Calculations on SnGeSeTe [P4mm] with PET-OMat-S (machine-learned potential) yield a formation energy of -0.26 eV/atom.
With PBE+D3(BJ), we obtain for PtNiO4 [C2/m] a unit cell dimension a of 8.897 Å, a lattice parameter b of 2.996 Å, a unit cell dimension c of 5.168 Å, a calculated density of 7.843 g/cm³, an average nearest-neighbor distance of 1.926 Å and a ∠(a, c) of the conventional cell of 102.4 deg.